Simulation summary

With DFT-LDA, we obtain for Co3Cu2 [P-3m1] a near-Fermi-level density of states (DOS, window half-width ≈ 0.4 eV) of 0.828 states/eV per atom, a spin polarization P close to the Fermi level of -30.24 % and a maximum local spin moment of 1.555 Bohr magnetons. Calculations on Mg2InB6 [Cmmm] with r2SCAN meta-GGA yield a near-Fermi-level density of states (DOS, window half-width ≈ 0.4 eV) of 0.160 states/eV per atom. With r2SCAN meta-GGA, we obtain for a chlorine-for-selenium substitution in a sheet of HfNbSeSTe2 (1/6 substitution) a near-Fermi-level density of states (DOS, window half-width ≈ 0.4 eV) of 0.348 states/eV per atom. With DFT (PBE), we obtain for a tin-for-arsenic substitution (next to 3 B and 1 Ga) in InGaBAs3 [P3m1] (1/12 substitution) a near-Fermi-level density of states (DOS, window half-width ≈ 0.4 eV) of 0.119 states/eV per atom.